Calculated properties

With RPBE//rev-vdW-DF2, we obtain for CH₃OH* dissociation to CH₂OH* and H* on the Ru(0001) surface at a Cp precoverage of 1.9 nm⁻² (supercell area of 1.59 nm²) an ETS − E(separately adsorbed products) of 0.81 eV.
With r2SCAN, we obtain for the boron-hydrogen pair (B_Be–Hᵢ) in bromellite (BeO) (q = 0) a mean Bader charge on 2 Be atoms at 3.0 Å from the defect centre of 1.72 e, a Bader effective charge of an individual O atom at a distance of 3.0 Å from the defect center of -1.68 e and a mean Bader charge on 2 Be atoms at 3.8 Å from the defect centre of 1.72 e.
Calculations on Co on Y's site in YAG (Y3Al5O12) (Ia-3d) with DD-RSH-CAM (remark: this method missed its lab check on levels) yield a zero-phonon line energy E_ZPL for capture of an electron by the defect with charge 0 of 5.32 eV, a reorganisation energy λ for electron capture by a centre of charge 0 of 1.32 eV, a ⟨ħω⟩ (e⁻ capture, initial q = 0) of 72 meV, a lower-bound Huang-Rhys factor for capture of an electron by the defect with charge 0 of 18.5, a classical barrier height Eb for radiationless electron capture at defect charge 0 of 3.02 eV and an emission maximum assuming radiative electron capture by a center of charge 0 of 4.00 eV.
With ωB97X-D3(BJ), we obtain for the gas-phase protolysis Zr(OH)F3 + H2O → Zr(OH)2F2 + HF a ΔS‡(298 K, 1 bar) relative to separated reactants on the singlet surface of -134.2 J/(mol K) and a ZPE contribution to ΔH‡ relative to the separated reactants on the singlet surface of -0.3 kJ mol⁻¹.
With PBEsol on r2SCAN geometries, we obtain for substitutional Hf on the Zr site in amorphous Cu₅₀Zr₅₀ (mean value over the sites sampled) (remark: the same calculation in r2SCAN missed its lab check; a learned potential made the glass; only 1 site gave a value; sites were chosen for an easy hop of the host's atom) an excess activation energy of vacancy-mediated hopping over Zr's own (hop barrier difference less vacancy binding) of 0.20 eV.
Calculations on the magnesium-vacancy pair (Mg_Hf–V_O) in baddeleyite-type HfO₂ (oxygen site having 3 hafnium neighbours, mean distance 2.08 Å, excess of spin-up over spin-down worth 1 μB at charge +1 and 0 μB at charge 0) with HISS (remark: one charge is never the lowest (negative U); the host also self-traps holes; such barriers missed their lab check, and real ones can be far lower) yield a classical barrier for hole capture at charge state 0 (configuration-coordinate diagram) of 0.01 eV and a Marcus hole-capture barrier, q = 0 of 0.01 eV.
With RPBE ΔSCF on r2SCAN+rVV10 geometries, we obtain for a Si atom (in SiH3; bonded to 3 H, and to O of the surface) of the adsorbed product of the step SiH3(NiPr2) → SiH3* + NiPr2* on p(2×1)-O/Mo(110) (0.5 ML, threefold hollow) (surface coverage 0.89 nm⁻²) (remark: its lab check passed, but had no case like this; the product may have lower forms) a Si 2p3/2 BE (vs. EF, one-point calibration to experiment) of 101.37 eV.
With LAK on r2SCAN geometries, we obtain for an O atom (bonded to 3 In and 1 Zn; 3.34 Å from the defect) at an O vacancy with one H 3.6 Å away (charge -1; as H on metal; the missing O was bonded to 3 In and 1 Ga; the metals nearest to the vacant site are Zn at 1.5 Å, Ga at 1.6 Å, In at 2.5 Å, Zn at 2.8 Å and Zn at 3.5 Å) in amorphous phase of In-Ga-Zn-O with 3:1:2 cation stoichiometry (remark: such values missed their lab check; a learned potential made the glass; it may ionize in a larger cell; metals trap two of the electrons, and in HSE06 such forms are almost never as stable as charge +1) a ¹⁷O NMR quadrupolar coupling parameter C_Q of -3.44 MHz.
With ωB97M-V without VV10//ωB97X-D3(BJ), we obtain for gaseous CoH(iPr-amd) (name: (N,N'-diisopropylacetamidinato)hydridocobalt) a permanent dipole moment (PDM) of 4.10 D.
Calculations on the ligand redistribution WBr₅(g) + BCl₃(g) → WBr₄Cl(g) + BBrCl₂(g) with r2SCAN-D4//ωB97X-D3(BJ) (remark: not checked against measurements; strong spin-orbit coupling is left out) yield a ΔH≠ at T = 298 K, doublet spin surface, step 1 of 2, relative to separated reactants of 7.8 kJ mol⁻¹.
With r2SCAN ΔSCF on r2SCAN+rVV10 geometries, we obtain for a C atom (in CH2; bonded to 2 H, and to 2 Si of the surface) of reacted CH2 (inserted into a surface Si-Si bond) on Si(100)-(2×1):H,OH with one of each on every dimer and all OH along the same edge of the row (surface coverage 0.85 nm⁻²) (remark: not checked against measurements; the surface is metastable, as it has a lower form; other products may be lower) a C 1s chemical shift referenced to the carbon atom bonded to 4 H in the free CH₄ molecule of -2.77 eV, a C 1s binding-energy shift excluding final-state relaxation, relative to C coordinated to 4 H in gaseous CH₄ of 0.56 eV and a final-state term of ΔBE(C 1s) vs. gas-phase CH₄ (reference C bonded to 4 H) of -3.33 eV.
Calculations on the O atom (of those within 4 Å) whose 1s level changes most at an O vacancy (charge 0) in amorphous In-Ga-Zn oxide (In:Ga:Zn = 4:2:3) with LAK ΔSCF on r2SCAN geometries (remark: not checked against measurements; a learned potential made the glass; some sites may ionize in a larger cell; some sites include a lasting rearrangement of the glass) yield a ΔEB(O 1s) relative to the O average in the defect-free film (mean of the 4 sites coordinated to 1 In, 1 Ga and 1 Zn) of -0.47 eV.
With HSE06, we obtain for a nickel substitutional on yttrium (Ni_Y) in cubic Y₂O₃ (charge -1, spin 1, on the Y site with 6 O at a mean 2.28 Å, about S6 symmetry, nucleus: Ni with 6 O at 2.24 Å, part of the defect and with the most spin) (remark: not checked against measurements) a nuclear quadrupole coupling constant e²qQ/h of ⁶¹Ni of -6.96 MHz and a ηQ of 0.00.
With HSE06 (relaxed in HSE06) + transition-state theory with r2SCAN prefactors, we obtain for interstitial H in amorphous In-Hf oxide (In:Hf = 5:1) (155-atom sample no. 4) (remark: a learned potential made the glass; the activation energy is too high, to judge by measurements on In-Ga-Zn oxides) an activation energy Ea for diffusion of the defect with charge +1 between 100 and 400 °C of 1.30 eV and a log D0 (base 10, D0 in cm²/s) from the Arrhenius relation D = D0 exp(-Ea/kT), q = +1, 100 to 400 °C of -1.0.
With r2SCAN molecular dynamics, we obtain for the recoil ejection of Ga from the surface of bare amorphous InGaZnO4 (kick along the outward normal to the Ga atom, which has 4 Ga-O bonds to the surface and lies 1.28 Å below the highest atom, 1.16 nm² cell at 0 K) (remark: not checked against measurements; a learned potential made the glass) an estimated kinetic energy remaining in the outward motion of Ga once free of the surface, given a recoil of 14.85 eV of 0.31 eV and an estimated kinetic energy remaining in the outward motion of Ga once free of the surface, given a recoil of 17.04 eV of 3.17 eV.
Calculations on the calcium-fluorine pair (Ca_Al–F_O) in α-Al₂O₃ (R3̄c, no. 167) (charge -2, atom: F with 2 Al at 1.79 to 2.02 Å, 1 Ca at 2.18 Å and 4 O at 2.19 to 2.33 Å, part of the defect) with r2SCAN ΔSCF (remark: such values missed their lab check, which had only other elements) yield a F 1s XPS chemical shift vs. F on the O site (q = +1) of -4.31 eV, an initial-state F 1s binding-energy shift with respect to the F_O defect with charge +1 of -4.24 eV and a core-hole screening contribution to the F 1s binding-energy shift with respect to substitutional F_O with charge +1 of -0.07 eV.
Calculations on W randomly substituted for Ta in Ta (Im3̄m, no. 229) (defect-to-lattice-site ratio 12.0:100) with PBEsol yield a d_min(W–W) of 2.75 angstrom, a d_min(W–Ta) of 2.75 angstrom and a d_min(Ta–Ta) of 2.78 angstrom.
Calculations on Al(C₂H₅)₃Cl* dissociating to Al(C₂H₅)₂Cl* + C₂H₅* on Al/Cu-terminated θ-CuAl₂ (101) with RPBE//rev-vdW-DF2 (remark: an earlier saddle may be higher; only an estimate, as no saddle converged) yield a transition-state energy relative to the adsorbed reactant of 0.05 eV.
Calculations on the reactant complex of the gas-phase ligand exchange Hf(N(CH3)2)4 + AlH(CH3)2 → HfH(N(CH3)2)3 + Al(N(CH3)2)(CH3)2 (multiplicity = 1) with ωB97X-D3(BJ) yield a d(Hf–N) for the bond broken by the reaction of 2.24 angstrom, a MBO of the Hf–N bond that breaks in the reaction of 0.60, a d(Al–H) for the bond broken by the reaction of 1.61 angstrom, a MBO of the Al–H bond that breaks in the reaction of 0.92, a Hf–H distance (bond formed in the reaction) of 3.35 angstrom and a Hf-H Mayer bond order (bond formed by the reaction) of 0.05.
Calculations on subsurface O_i in ScSi(010) (Sc termination) (axes c < a < b, the most weakly bound atom of an adsorbed layer of 5.2 O atoms/nm² (3 per cell), with the others left on the surface, most stable site 2.15 to 4.3 Å deep) with rev-vdW-DF2 (remark: this method missed its lab check on pure metals; metastable, as a structure with a displaced host atom lies lower) yield an energy relative to the adsorbed state O* of 0.40 eV.
With r2SCAN+rVV10, we obtain for Zn ad-cluster of 5 atoms on Cu(111) (most stable horizontal arrangement) a d_min(Zn-Zn) in the cluster of 2.57 angstrom, a shortest interatomic distance to Cu in the surface of 2.41 angstrom, a sum of the Bader charges of the cluster atoms of 0.54 e, a μ_spin(cluster), Hirshfeld of 0.0 Bohr magnetons and an adhesion energy of the cluster to the support, without cluster relaxation energy (positive = attractive) of 7.30 eV.
With PBEsol on r2SCAN geometries, we obtain for a single interstitial Sn atom in a-ZrB₂ (inserted into the largest voids, then relaxed, average over sites) (remark: not checked against measurements; a learned potential made the glass) a solution energy with bulk tin as the reference state of 1.68 eV.
Calculations on GaN (P63mc) with Bi on 2.78% of the N sites (1.2×10²¹ cm⁻³) (periodic array of neutral dopants, at the undoped r2SCAN lattice, no spin-orbit coupling) with TASK on r2SCAN geometries (remark: not checked against measurements) yield a v_doped/v_undoped (conduction band velocity, supercell folding corrected, at the filling level for one electron per dopant) of 0.98, a spectral weight retained by the unfolded CB at the energy that one electron per dopant would fill it to of 87 %, a proportion of conduction-band wavefunction weight on Bi sites at EF assuming one electron per dopant of 0.8 % and a pre-doping CB weight on the replaced atom at EF for 1 e⁻ per dopant of 1.8 %.
With DD-PBE0 on HSE06 geometries, we obtain for the nitrogen-sodium pair (N_O–Na_Mg) in MgO (charge +1, spin 1/2, about Cs symmetry, nucleus: Mg with 6 O at 2.04 to 2.26 Å, 3.01 Å from the atom with the most spin, mean of 2 alike) (remark: this charge is never the stable one) a CQ(²⁵Mg) of 5.53 MHz and a ∫(ρ↑ − ρ↓) dV over the atom's Voronoi cell of 0.004 electrons.